- P42/mnm IrO2(100) on Pmn21 Ag3PS4(100): r²SCAN+rVV10 shortest interfacial contact distance 1.67 Å, dipole potential step across the interface 1.60 eV
- Fm3̄m sodium hydride (100) on Fd3̄m silicon (111), coincidence cell 3: r²SCAN+rVV10 shortest interfacial contact distance 1.54 Å
- Fd3̄m NdMg₂ (110) on Immm K₂PtS₂ (011): r²SCAN+rVV10 shortest interfacial contact distance 2.70 Å, dipole potential step across the interface 1.58 eV
- C2/m CuAl (001) on P6̄m2 indium monoselenide (0001): r²SCAN+rVV10 shortest interfacial contact distance 2.44 Å, dipole potential step across the interface 0.105 eV
- Pm3̄n Nb₃Au (100) on Pnma Sr₂Sn (100): r²SCAN+rVV10 shortest interfacial contact distance 2.76 Å, dipole potential step across the interface 2.79 eV
- Fm3̄m zirconium dodecaboride (100) on Pnma Ba₃GeO (010): r²SCAN+rVV10 shortest interfacial contact distance 1.40 Å, dipole potential step across the interface 2.97 eV
- Fm-3m Al(100) on P42/mnm MgSb2O6(100): r²SCAN+rVV10 shortest interfacial contact distance 1.75 Å, dipole potential step across the interface -1.50 eV
- Pm-3m Sc3InN(110) on P21/c As2Se3(010): r²SCAN+rVV10 shortest interfacial contact distance 2.56 Å, dipole potential step across the interface -2.59 eV
- P6₃/mmc sodium antimonide (0001) on Fd3̄m silicon (100): r²SCAN+rVV10 shortest interfacial contact distance 2.66 Å, dipole potential step across the interface -2.41 eV
- P4/mmm CoPt (001) on Cmc2₁ strontium bismuth tantalate (100): r²SCAN+rVV10 shortest interfacial contact distance 1.92 Å, dipole potential step across the interface -1.28 eV
- Im3̄m niobium (110) on I4₁/a zirconium germanate (001): r²SCAN+rVV10 shortest interfacial contact distance 2.06 Å, dipole potential step across the interface 0.387 eV
- Fm3̄m aluminum (100) on P1̄ HZO (110) [baddeleyite (110)], coincidence cell 4: r²SCAN+rVV10 shortest interfacial contact distance 1.82 Å, dipole potential step across the interface 1.59 eV